- gadolinium nickel arsenide (Gd2NiAs2) (P6_3/mmc): PBE+U magnetic moment 2.84 μB per atom
- GdCl3 (P63/m), -1% uniaxial strain along [0001]: r2SCAN magnetic moment 1.75 μB per atom; vs expt.: unstrained GdCl3 (P63/m): saturation moment per atom 1.75 μB
- titanium zinc antimonide (Ti2Zn3Sb4) (P-43m), at 1 GPa: rSCAN magnetic moment 0.22 μB per atom
- CaHfV2O8 (I-4m2): r2SCAN magnetic moment 0.00 μB per atom
- maricite NaMnPO4, (100) in-plane biaxial strain of -1.5%, no out-of-plane cell relaxation: r2SCAN (remark: not the ground state) magnetic moment 0.71 μB per atom
- intermetallic Pd4Ni3 (R-3m), +3% isotropic strain within the (0001) plane: PBE magnetic moment 0.51 μB per atom
- CuNi (P-6m2), at 7.5 GPa: r2SCAN (remark: doubtful) magnetic moment 0.14 μB per atom
- cadmium manganese telluride (CdMnTe2) (Cm): WC magnetic moment 0.00 μB per atom